First-principles data

- zinc telluride, gallium dopant on a zinc site, q = +1: HSE06 Ga self-force constant (same in all directions) 7.7 eV/Å²